DFT results

With DFT-r2SCAN, we obtain for Mo diffusion by exchange with a vacancy in NbB2 (P6/mmm, No. 191) (substitutional on the Nb site, paired with V_Nb) a QB(Mo, TS) from Bader charge analysis of 0.79 e, a Mo magnetic moment at the saddle point of 0 μB, a transition-state relaxation volume of 1.6 Å³, a minimum Mo-B distance at the transition state of 2.26 Å and a minimum Mo-Nb distance at the transition state of 2.57 Å.
With r²SCAN on r²SCAN+rVV10 geometries, we obtain for a surface Mo atom (bonded to H and 10 Mo, and to Si of the adsorbate; level with the adsorbate-free surface's top heavy atom; one of 2 alike) beside intact adsorbed SiH2(NEt2)2 on pristine molybdenum (110) substrate (adsorption density 0.65 nm⁻²) (remark: at best metastable, as a reacted form is lower) a ground-state q_Bader(Mo) of 0.10 e and a QTAIM charge of Mo in the presence of the core hole, including the hole's charge of -0.39 e.
Calculations on a Mo atom (in ClMoO2; bonded to 2 O and Cl, and to 2 O of the surface) of reacted MoO2Cl2 (split into ClMoO2 (on O and Zr) and Cl (on Zr)) on clean monoclinic ZrO2(001) surface (adsorption density 0.93 nm⁻²) with r²SCAN on r²SCAN+rVV10 geometries (remark: the surface is metastable, as it has a lower form; other products may be lower; less sure, as electrons probably drifted into a level that the hole pulls down) yield a QTAIM charge of Mo in the presence of the core hole, including the hole's charge of 2.29 e and an increase in the adsorbate's Bader electron population with the core hole (an overestimate of the charge transfer) of 0.61.
Calculations on a Mo atom (in F5Mo; bonded to 5 F, and to O of the surface) of reacted MoF6 (split into F5MoO (with O from the slab, on La) and F (on La)) on clean h-La2O3(0001) surface (adsorption density 0.83 nm⁻²) with r²SCAN on r²SCAN+rVV10 geometries (remark: other products may be lower) yield a ground-state q_Bader(Mo) of 3.01 e.
Calculations on Se_S–F_S in 2H-MoS2 (2H polytype, at the measured lattice, charge +1, atom: Mo with 1 F at 2.21 Å, 4 S at 2.38 to 2.39 Å and 1 Se at 2.51 Å, 2.2 Å from the defect) with DFT-r2SCAN yield a Mo Bader charge q (ground state) of 1.27 e and a change in Mo Bader charge relative to the perfect crystal of 0.01 e.
Calculations on Mo_i in amorphous Na2Si2O5 (charge state q = 0, arithmetic mean over cells) with DFT-r2SCAN (remark: a learned potential made the glass) yield a Mo Bader charge, initial configuration of migration of 1.25 e, a total magnetic moment in the initial state of migration of 2 μB, a minimum Mo–neighbour separation at the beginning of the migration path of 1.88 Å and a strain energy of the amorphous host at the initial state of the hop of 9.28 eV.
With r²SCAN on r²SCAN+rVV10 geometries, we obtain for a Mo atom (bonded to 8 C, and to 4 Co of the surface) of intact adsorbed Mo(C6H6)2 on bare Co(0001) (coverage 1.19 per nm²) (remark: partly dissociated, with a bond stretched by over 18%) a ground-state q_Bader(Mo) of 0.98 e, a QTAIM charge of Mo in the presence of the core hole, including the hole's charge of 0.57 e, a ground-state μ_spin(Mo) of 0.32 μB, a Mo atomic spin moment (core-hole state) of 0.31 μB and an increase in the adsorbate's Bader electron population with the core hole (an overestimate of the charge transfer) of 1.15.